{"formula": "BaAu3Ga", "sg": "I4mm", "xc": "LDA", "mean density of states in a window of roughly ±0.4 eV centred on EF [states/eV per atom]": 0.428}
{"formula": "Ca2CuGeNi3Si", "sg": "#156", "case": "m/n superlattice, m = 2, n = 2", "xc": "r2SCAN", "density [g/cc]": 5.040, "mean NN distance [Å]": 2.472, "lattice parameter along the a axis [Å]": 4.028, "c-axis lattice parameter [Å]": 19.71, "average distance from Si to its 6 nearest neighbors [Å]": 2.359, "average distance from Ge to its 6 nearest neighbors [Å]": 2.366}
{"formula": "Au4BiIn2Sb", "sg": "#38", "case": "m/n superlattice, m = 1, n = 1", "xc": "PET-OMAD-S (machine-learned potential)", "E_form [eV per atom]": -0.12}
{"formula": "Eu4As2O", "sg": "I4/mmm", "xc": "PBEsol+SOC", "magnetic moment [μB per atom]": 3.97}
{"formula": "CeLaPt8", "sg": "#123", "case": "m/n superlattice, m = 1, n = 1", "xc": "LDA+SOC", "E_form [eV per atom]": -0.47}
{"formula": "As2STe2", "case": "2D sheet, bilayer, 180° twist, Te on top of S", "xc": "sX-LDA", "calculated lowest direct band-gap energy E_dir [eV]": 1.120}
{"formula": "CoMoRhTa", "sg": "#47", "xc": "r2SCAN+rVV10", "E_form [eV per atom]": -0.13}
{"formula": "BaCaO4", "sg": "#67", "case": "m/n superlattice, m = 2, n = 2", "xc": "OFR2", "electron band mass [m0]": 0.69}
{"formula": "cubic niobium-tin", "xc": "PBEsol+DMFT", "largest paramagnetic-state d-shell local moment at long times [μB]": 0.161, "highest instantaneous on-site magnetic moment of the d electrons [μB]": 1.746, "ratio of the quasiparticle effective mass to the band mass": 1.137}
{"formula": "MnNi2Ta", "sg": "#139", "xc": "PBEsol+DMFT", "largest paramagnetic-state d-shell local moment at long times [μB]": 2.052, "highest instantaneous on-site magnetic moment of the d electrons [μB]": 2.670}
{"formula": "SrCaMg2Cu4", "sg": "P4/mmm", "case": "1 + 1 superlattice", "xc": "r2SCAN", "E_form [eV per atom]": 0.02}
{"formula": "MnFeAl4", "sg": "P4/mmm", "xc": "PBEsol", "elastic stiffness constant C13 [GPa]": 108.1, "elastic stiffness constant C33 [GPa]": 215.9, "elastic stiffness constant C44 [GPa]": 165.3, "largest single-site spin moment (m_max) [μB]": 1.081, "ν_VRH": 0.224, "longitudinal sound speed in the polycrystalline material [km s⁻¹]": 7.809}
{"formula": "Co2Mn", "sg": "#227", "xc": "PBEsol", "atomic volume [Å3/atom]": 11.7}
{"formula": "CrB-type GeY", "xc": "HSEsol+SOC", "mean density of states in a window of roughly ±0.4 eV centred on EF [states/eV per atom]": 0.389}
{"formula": "As2GaIn", "sg": "#156", "case": "m/n superlattice, m = 2, n = 2", "xc": "GFN1-xTB (tight binding)", "incompressibility [GPa]": 58}
{"formula": "AlZr2", "sg": "#63", "xc": "r2SCAN+SOC", "remark": "doubtful: it includes the strain energy of another functional's geometry", "E_form [eV per atom]": -0.32}
{"formula": "D022 titanium trialuminide", "sg": "#139", "xc": "PBEsol", "mean density of states in a window of roughly ±0.4 eV centred on EF [states/eV per atom]": 0.457}
{"formula": "Pt2Pd2Fe3Co3", "sg": "Pmm2", "case": "1 + 1 superlattice", "xc": "r2SCAN", "calculated bandgap [eV]": 0.00}
{"formula": "AuHfNiSi2", "sg": "#119", "xc": "HSE06", "atomic volume [Å3/atom]": 15.1}
{"formula": "FePd5", "sg": "Cmmm", "xc": "r2SCAN", "density [g/cc]": 11.13, "mean NN distance [Å]": 2.695, "lattice parameter along the a axis [Å]": 3.878, "unit-cell parameter b [Å]": 11.52, "c-axis lattice parameter [Å]": 3.925, "average distance from Pd to its 12 nearest neighbors [Å]": 2.749}
{"formula": "Cd4Ir", "sg": "#68", "xc": "r2SCAN", "atomic volume [Å3/atom]": 23.6}
{"formula": "FeNiPtV", "sg": "#123", "case": "m/n superlattice, m = 1, n = 1", "xc": "LDA", "remark": "doubtful", "atomic volume [Å3/atom]": 11.9}
{"formula": "AlGaN2", "sg": "R3m", "case": "2 + 2 superlattice", "xc": "PBEsol", "Hill-averaged shear modulus GH [GPa]": 112.3, "aggregate Young's modulus Y (VRH) [GPa]": 282.7, "ν_VRH": 0.259, "theoretical Vickers hardness (Hv, empirical model) [GPa]": 16.96, "longitudinal sound speed in the polycrystalline material [km s⁻¹]": 8.532, "vt (polycrystal) [km s⁻¹]": 4.868}
{"formula": "AuWZr2", "sg": "#123", "xc": "HSE06", "mean density of states in a window of roughly ±0.4 eV centred on EF [states/eV per atom]": 0.608}